First-principles data

GGA-PBEsol gives AgAlO2 [P63/mmc] (+1% uniaxial strain along [0001]) a static εr of 10.7. r²SCAN predicts that YCuSnSe2S [Cc] (-1.2% biaxial strain in the (100) plane) has a lowest Γ-point phonon frequency excluding acoustic modes (imaginary reported as negative) of 48.76 cm^-1, a direction-averaged optical dielectric constant of 9.012 and a zero-frequency electronic refractive index (directional average) of 3.002.